crystal  symmetry  case  method  remark  surface energy γ [J m⁻²]
(010)-oriented LaBa3O4 surface  Pmn2_1  film thickness 7.6 Å  optPBE-vdW  doubtful: it includes the strain energy of another functional's geometry  0.30